Formula & Method & Remark & Energy of reaction with all species adsorbed separately [eV] \\
\hline
loss of one H atom from adsorbed CH$_{3}$C(O)O to the Ru(0001) surface, leaving CH$_{2}$C(O)O* and H* & optB88-vdW//rev-vdW-DF2 & not checked against measurements & 0.16 \\